DFT results

MoNi$_{5}$ (Cmmm, #65)
functional: HSE03
density of states within about 0.4 eV of the Fermi energy: 0.666 states/eV per atom

BaLaNi$_{2}$As$_{2}$ (P-3m1, #164)
functional: MACE-MPA-0 (machine-learned potential)
heat of formation: -0.91 eV/atom

K4AgCl5 (I4), (110) surface, 13.5 Å film
functional: DFT-PBEsol
CBM depth below vacuum: 1.70 eV

VMo$_{2}$TaS$_{8}$ (Pmm2, #25)
functional: DFT-PBEsol
density of states within about 0.4 eV of the Fermi energy: 0.513 states/eV per atom

ordered Mo$_{0.5}$W$_{0.5}$O$_{3}$ (P4mm, #99), $\mathrm{Nb_{W}}$ center, 1 in 4
functional: WC
remark: doubtful: it includes the strain energy of another functional's geometry
ΔE$_{sub}$: 0.01 eV

rock-salt CdO, $\mathrm{Te_{Cd}}$ center, 25% Te
functional: WC
density of states within about 0.4 eV of the Fermi energy: 0.320 states/eV per atom

NiAs-type SnCu, $\mathrm{Pt_{Sn}}$ center, 1 in 16
functional: AM05
density of states within about 0.4 eV of the Fermi energy: 0.351 states/eV per atom

Pd$_{4}$Sn (Fdd2, #43), (100) surface plane, 7.2 Å film
functional: DFT (r2SCAN)
remark: doubtful: the cells may differ in a second way, such as a distortion that only some of them made, so their differences needn't come from the stated change
density of states within about 0.2 eV of the Fermi energy: 0.427 states/eV per atom

ordered Y$_{6}$Si$_{0.5}$Ge$_{0.5}$Te$_{3}$Se$_{2}$ (C2/m, #12)
functional: DFT (r2SCAN)
ρ: 5.774 g cm⁻³
average nearest-neighbour interatomic distance: 2.895 Å
unit-cell parameter a: 14.32 Å
cell parameter along the b axis: 12.60 Å
cell length c: 7.278 Å
β (conventional cell): 99.77 deg

GeI$_{2}$ (P-3m1, #164), two-dimensional (2D) nanosheet, 4 layers
functional: r2SCAN+rVV10
CBM depth below vacuum: 3.68 eV

InGaSbBi (I2$_{1}$2$_{1}$2$_{1}$, #24)
functional: DFT (r2SCAN)
calculated band gap: 0.00 eV

beta-LiSn, (001) surface plane, 4.3 Å film
functional: optPBE-vdW
remark: doubtful: it includes the strain energy of another functional's geometry
surface energy σ: 0.51 J/m²

HfMoGa6 (P4/mmm), Ta substituting for Hf, 1 in 4
functional: WC
remark: doubtful: it includes the strain energy of another functional's geometry
ΔE$_{sub}$: 0.89 eV

TaMo (P4/nmm, #129), (100) surface plane, 8.0 Å film
functional: vdW-DF3-opt1
remark: doubtful: it includes the strain energy of another functional's geometry
surface energy σ: 3.56 J/m²

Ti$_{5}$Ru$_{6}$As (Immm, #71), (001) surface plane, 12.9 Å film
functional: DFT (r2SCAN)
density of states within about 0.2 eV of the Fermi energy: 0.591 states/eV per atom

Ga2Te5 (I4/m), Mo substituting for Te (4-fold site), 1 in 20
functional: DFT (r2SCAN)
total spin moment m$_{s}$ of the cell: 4 Bohr magnetons
largest single-site spin moment (m$_{max}$): 3.282 Bohr magnetons